PBE+SOC run on ordered Sn₀.₂₅Si₀.₂₅Ge₀.₅ (P-4m2) finished: density of states within about 0.4 eV of the Fermi level = 0.054 states/eV per atom